* Rb4TiVF10 (space group C2/m): CHGNet 0.3.0 (machine-learned potential) highest zone-centre vibration of the computed cell 506.5 cm⁻¹, energy of mixing from Rb2TiF5 and Rb2VF5 in the Immm structure -29.86 meV/atom
* beta-Zn2V2O7 (space group C2/m): DFT (PBEsol) highest zone-centre vibration of the computed cell 896.7 cm⁻¹
* cubic NbNi₄Ag (space group F4̄3m): DFT (PBEsol) highest zone-centre vibration of the computed cell 409.6 cm⁻¹, Poisson's ratio (Hill average) 0.298, longitudinal speed of sound in a polycrystal 6.045 km/s, transverse speed of sound in a polycrystal 3.245 km/s, elastic Debye temperature 467.7 K
* orthorhombic Na₄C₄P₃N (space group Fmm2): PET-OMat-S (machine-learned potential) highest zone-centre vibration of the computed cell 2098 cm⁻¹
* orthorhombic Sn₃PbSe₂Te₂ (space group Fmm2): DFT (PBEsol) highest zone-centre vibration of the computed cell 115.2 cm⁻¹, energy of mixing from Pb2SeTe and Sn2SeTe in the Pmm2 structure 6.373 meV/atom
* orthorhombic Sn₃SiGe (space group Imma): GFN1-xTB (tight binding) highest zone-centre vibration of the computed cell 343.0 cm⁻¹, energy of mixing from Sn3Si2 and Sn3Ge2 in the Imma structure -47.13 meV/atom
* orthorhombic K₂Hf₂BrCl₅ (space group Amm2): MACE-MPA-0 (machine-learned potential) highest zone-centre vibration of the computed cell 234.6 cm⁻¹
* tetragonal K₂SBr₅Cl (space group I4mm): PET-MAD-S 1.6+D3(BJ) (machine-learned potential) highest zone-centre vibration of the computed cell 329.5 cm⁻¹
* monoclinic In₂MnHfTiS₆ (space group C2): SevenNet-l3i5 (machine-learned potential) highest zone-centre vibration of the computed cell 304.5 cm⁻¹, energy of mixing from In2MnHf2S6 and In2MnTi2S6 in the C2/m structure 3.995 meV/atom
* rhombohedral Ba₄HfSn₃O₁₂ (space group R3̄m): MACE-MPA-0 (machine-learned potential) highest zone-centre vibration of the computed cell 762.2 cm⁻¹
* monoclinic SnPb₅S₃TeSe₂ (space group Cm): PET-OMat-S (machine-learned potential) highest zone-centre vibration of the computed cell 198.6 cm⁻¹, energy of mixing from SnPb5S3Te3 and SnPb5S3Se3 in the Cm structure 1.450 meV/atom
* rhombohedral YRhZnCd₃ (space group R3m): DFT (PBEsol) highest zone-centre vibration of the computed cell 280.1 cm⁻¹, energy of mixing from YRhZn4 and YRhCd4 in the F-43m structure 27.57 meV/atom
* Pb2AlBiO6 (space group Fm-3m): SG4 highest zone-centre vibration of the computed cell 721.5 cm⁻¹
* monoclinic Y₄In₂O₉ (space group Cm): SevenNet-l3i5 (machine-learned potential) highest zone-centre vibration of the computed cell 594.7 cm⁻¹
* orthorhombic Pb₃ZnSTeSe₂ (space group Amm2): DFT (PBEsol) highest zone-centre vibration of the computed cell 221.9 cm⁻¹
* trigonal BaCa₂MgSnSiO₈ (space group P3): rigid-ion Morse (force field) highest zone-centre vibration of the computed cell 883.8 cm⁻¹